{"compound": "monoclinic KTa2Se4(10-1) slab", "space_group": "Pm, No. 6", "method": "r²SCAN+rVV10", "surface energy γ [J/m²]": 0.39}
{"compound": "SmIrSb", "space_group": "Pnma", "system": "(201) surface", "method": "r2SCAN", "surface energy γ [J/m²]": 1.20}
{"compound": "trigonal Cr5S6(2-1-14) slab", "method": "r2SCAN", "surface energy γ [J/m²]": 0.66}
{"compound": "tetragonal Ti2SnO6(110) slab", "space_group": "P42/mnm, No. 136", "method": "r²SCAN+rVV10", "surface energy γ [J/m²]": 0.99}
{"compound": "triclinic KAsO3(001) slab", "space_group": "P-1, No. 2", "method": "r2SCAN", "surface energy γ [J/m²]": 0.14}
{"compound": "hexagonal Sc2Al(21-30) slab", "space_group": "P63/mmc, No. 194", "method": "r2SCAN", "surface energy γ [J/m²]": 1.42}
{"compound": "monoclinic HfTaSe4(100) slab", "space_group": "C2/m, No. 12", "method": "r²SCAN+rVV10", "surface energy γ [J/m²]": 0.18}
{"compound": "orthorhombic AlAsO3(101) slab", "space_group": "Pnma, No. 62", "method": "r²SCAN+rVV10", "surface energy γ [J/m²]": 0.60}
{"compound": "LaYMn4Si4", "space_group": "P4/mmm", "system": "(001) surface", "method": "r2SCAN", "surface energy γ [J/m²]": 1.49}
{"compound": "2H-AgGaO2(20-21) slab", "space_group": "P63/mmc, No. 194", "method": "r2SCAN", "remark": "may be polar", "surface energy γ [J/m²]": 1.07}
{"compound": "CdSO4", "space_group": "Cmcm", "system": "(111) surface", "method": "r2SCAN", "surface energy γ [J/m²]": 0.54}
{"compound": "orthorhombic RhBr3(011) slab", "space_group": "Pnma, No. 62", "method": "r²SCAN+U+rVV10", "surface energy γ [J/m²]": 0.13}
{"compound": "tetragonal AgGa5S8(001) slab", "space_group": "P-42m, No. 111", "method": "r2SCAN", "surface energy γ [J/m²]": 0.33}
{"compound": "tetragonal ordered Hf0.5Ti0.5N(001) slab", "space_group": "P4/mmm, No. 123", "method": "r²SCAN+rVV10", "surface energy γ [J/m²]": 1.93}
{"compound": "Os", "space_group": "Fm-3m", "system": "(111) surface", "method": "r2SCAN", "surface energy γ [J/m²]": 2.88}
{"compound": "orthorhombic ZrTiC(101) slab", "space_group": "Imma, No. 74", "method": "PBEsol", "surface energy γ [J/m²]": 2.46}
{"compound": "Cu3Ga3Te4Se2", "space_group": "C2", "system": "(201) surface", "method": "r²SCAN+rVV10", "surface energy γ [J/m²]": 0.57}
{"compound": "hexagonal La5Si3O13(11-20) slab", "space_group": "P63/m, No. 176", "method": "r2SCAN", "surface energy γ [J/m²]": 0.75}
{"compound": "orthorhombic Mn3Fe13(110) slab", "space_group": "Amm2, No. 38", "method": "r2SCAN", "surface energy γ [J/m²]": 2.10}
{"compound": "rhombohedral CdIn3Sb3Te(02-21) slab", "space_group": "R3m, No. 160", "method": "r²SCAN+rVV10", "remark": "may be polar", "surface energy γ [J/m²]": 0.57}
{"compound": "orthorhombic Ba2Sr6MnTi7O24(001) slab", "space_group": "Cmm2, No. 35", "method": "r²SCAN+U", "remark": "may be polar", "surface energy γ [J/m²]": 1.16}
{"compound": "CdPbGeAsP", "space_group": "P1", "system": "(001) surface", "method": "r2SCAN", "surface energy γ [J/m²]": 0.55}
{"compound": "monoclinic La2ZnPdO6(011) slab", "space_group": "P21/c, No. 14", "method": "r2SCAN", "remark": "may be polar", "surface energy γ [J/m²]": 1.76}
{"compound": "monoclinic SmMoO4Cl(001) slab", "space_group": "C2/m, No. 12", "method": "r2SCAN", "surface energy γ [J/m²]": 0.34}
{"compound": "monoclinic Sc2GeTe4(100) slab", "space_group": "C2/m, No. 12", "method": "r2SCAN", "remark": "may be polar", "surface energy γ [J/m²]": 0.50}
{"compound": "scheelite-type CaMoO4(101) slab", "method": "r2SCAN", "surface energy γ [J/m²]": 0.67}
{"compound": "tetragonal Al2TeSe2(110) slab", "space_group": "I41md, No. 109", "method": "r²SCAN+rVV10", "remark": "perhaps lowered by a distortion", "surface energy γ [J/m²]": 0.76}
{"compound": "cubic ordered In0.125Al0.875As(331) slab", "space_group": "F-43m, No. 216", "method": "r2SCAN", "remark": "may be polar", "surface energy γ [J/m²]": 1.02}
{"compound": "tetragonal Ca3Ga2O6(101) slab", "space_group": "I4/mmm, No. 139", "method": "r²SCAN+rVV10", "surface energy γ [J/m²]": 1.04}
{"compound": "orthorhombic AgCuVO4(100) slab", "space_group": "Pnma, No. 62", "method": "r2SCAN", "surface energy γ [J/m²]": 0.61}
{"compound": "triclinic Cu2ZnGeTe2S2(100) slab", "space_group": "P1, No. 1", "method": "r2SCAN", "surface energy γ [J/m²]": 0.38}
{"compound": "orthorhombic Ca2AgSi3(010) slab", "space_group": "Fmmm, No. 69", "method": "r2SCAN", "surface energy γ [J/m²]": 1.13}